Calculated properties

## cubic intermetallic K2TlIn (space group F-43m), uniaxially strained by -2.4% along [110], zero transverse strain
GGA-PBE results
density of states within about 0.2 eV of the Fermi energy: 0.241 states/eV per atom
average electron speed at the Fermi level: 5.525 10⁵ m/s
ΔE vs. the undeformed cell: 1.534 meV atom⁻¹
axial stress under uniaxial loading (tensile positive): -0.588 GPa

## tetragonal yttrium scandium indium nitride YSc2InN4 (space group I4/mmm)
GW (G0W0 from PBE) results
theoretical VBM–CBM gap: 1.59 eV

## trigonal Zn2SSe (space group P3m1)
r2SCAN meta-GGA results
electron effective mass: 0.16 m_0

## tetragonal scandium cadmium sulfide Sc2CdS4 (space group I-42d)
PET-OMAD-S (machine-learned potential) results
atomic volume: 20.3 Å³/atom

## rhombohedral magnesium zinc oxide Mg2Zn3O5 (space group R3m)
MACE-MPA-0 (machine-learned potential) results
remark: without LO-TO splitting
highest phonon wavenumber at q = 0 (without LO–TO splitting): 573 cm⁻¹

## trigonal SnSi7C8 (space group P3m1), (0001) plane strained biaxially by +2.4%
GFN1-xTB (tight binding) results
theoretical VBM–CBM gap: 2.22 eV

## In2TeS (space group R-3m)
WC results
remark: doubtful: it includes the strain energy of another functional's geometry
formation enthalpy: -0.33 eV/atom

## SrAgSCl (space group P4/nmm)
GGA-PBEsol results
atomic volume: 22.0 Å³/atom